La3Mn2Sb3O14 in No. 166
functional: PBEsol+DMFT
maximum long-time d-shell magnetic moment in the paramagnetic phase: 4.854 μ_B
maximum short-time (τ = 0) d-shell moment: 4.869 μ_B

Rh2Al3 in No. 164
functional: PBEsol+DMFT
maximum long-time d-shell magnetic moment in the paramagnetic phase: 0.054 μ_B
maximum short-time (τ = 0) d-shell moment: 1.094 μ_B

WCo2Al in No. 123, (110) facet, 3.8 Å film
functional: PBEsol+DMFT
maximum long-time d-shell magnetic moment in the paramagnetic phase: 0.347 μ_B
maximum short-time (τ = 0) d-shell moment: 1.463 μ_B
quasiparticle mass enhancement factor m*/mb: 1.433

MnFeCoNi in No. 119, Al_Ni, 20% Al
functional: PBEsol+DMFT
maximum long-time d-shell magnetic moment in the paramagnetic phase: 2.166 μ_B
maximum short-time (τ = 0) d-shell moment: 2.807 μ_B

zinc-blende InSb, Ru_In, 1 in 16
functional: PBEsol+DMFT
maximum long-time d-shell magnetic moment in the paramagnetic phase: 0.305 μ_B
maximum short-time (τ = 0) d-shell moment: 1.426 μ_B

MnPt4Zn3 in Pmmm
functional: PBEsol+DMFT
maximum long-time d-shell magnetic moment in the paramagnetic phase: 3.950 μ_B
maximum short-time (τ = 0) d-shell moment: 4.046 μ_B

Sn2Cr3Se8 in C2/m
functional: PBEsol+DMFT
maximum long-time d-shell magnetic moment in the paramagnetic phase: 3.607 μ_B
maximum short-time (τ = 0) d-shell moment: 3.786 μ_B

RhNi4 in I4/mmm
functional: PBEsol+DMFT
maximum long-time d-shell magnetic moment in the paramagnetic phase: 0.330 μ_B
maximum short-time (τ = 0) d-shell moment: 1.266 μ_B
quasiparticle mass enhancement factor m*/mb: 2.032